Computed values

Compound; Symmetry; Case; Functional; Calculated energy band gap [eV]
Bi2Sb4SeTe8; Cm; +2.4% biaxial strain in the (001) plane; HSE06+D3; 0.48
tetragonal Cd2Sn3ZnO6; P4mm, no. 99; -; r2SCAN-L; 0.94